Computed values

We ran r2SCAN with HSE06 band edges on the hydrogen interstitial in Mg2GeO4 (Imma) (growth conditions giving the lowest defect formation energy) and found that its formation energy with the Fermi level at midgap is 0.74 eV.
When zinc on the silver site in kesterite Ag2ZnGeS4 (I-4) (2a position (0, 0, 0), optimal growth conditions for forming this defect) is calculated with r2SCAN with HSE06 band edges (remark: further charges may be stable), the formation energy with the Fermi level at midgap is 0.39 eV.
We ran r2SCAN with HSE06 band edges on sulfur replacing oxygen in β-B2O3 (4a position (0, 0.25, 0.93), optimal growth conditions for forming this defect) and found that its formation energy with the Fermi level at midgap is 2.10 eV.
We ran r2SCAN with HSE06 band edges on sulfur replacing oxygen in AgPO3 (P21/c) (Wyckoff position 4e (0.12, 0.49, 0.67), at the chemical potential limit most favorable to the defect) and found that its formation energy with the Fermi level at midgap is 0.45 eV.